First-principles data

Task: estimate the MEAM (force field) result for MnFe2Ni2 [R-3m] (remark: without LO-TO splitting).
Answer: ω_max(Γ) 282 1/cm

Task: estimate the DFT (r2SCAN) result for a v_Nb^0 center (site 3 of 3) in Ta2Nb5 [I4/mmm] (35-atom cell, Nb-rich growth conditions).
Answer: energy of formation 2.92 eV